{"formula": "amorphous Al2O3 with 7.2 OH per nm²", "case": "surface Al atom (bonded to 5 O, and to O of the adsorbate; 2.0 Å below the adsorbate-free surface's top heavy atom) beside intact adsorbed SiMe3(OH), coverage 0.90 per nm²", "xc": "PBEsol ΔSCF on r2SCAN+rVV10 geometries", "remark": "its lab check passed, but had no case like this; one small patch, and a learned potential made the glass; the surface is metastable, as it has a lower form; its calibration, in a metal, may not carry over", "aluminum 2p3/2 ionisation energy referred to the adsorbate-free surface's vacuum level after calibration against a single measured line [eV]": 79.68}